DFT results

DFT-PBE predicts that Sn2SSe (R-3m) has an atomic volume of 26 Å³/atom.